Simulation summary

formula & symmetry & case & method & remark & calculated smallest direct gap [eV] \\
\hline
BaMgSe₂ & Cmcm, no. 63 & at the lattice parameters of BaMgS₂ & PBEsol & - & 1.583 \\
B5P2AsBi2 & C2 & at 20 GPa & WC & - & 1.428 \\
Ruddlesden-Popper strontium orthotitanate & - & under biaxial strain of +1.5% in the (110) plane & r2SCAN & - & 2.589 \\
Ga4SnAs2Se & I-42m & - & mTASK & - & 0.956 \\
ordered BaS₀.₅Te₀.₅ & R3m, no. 160 & - & DD-r2SCANH & - & 4.022 \\
SnTiSiGeO₇ & P1, no. 1 & - & r2SCAN+rVV10 & - & 1.896 \\
LiBa₂AgAs₂ & P6̄m2, no. 187 & - & WC & doubtful: the result may owe much to the strain of another method's geometry & 0.282 \\
ordered Na₀.₅Li₀.₅BeSb & P3̄m1, no. 164 & - & HSE06 & - & 2.141 \\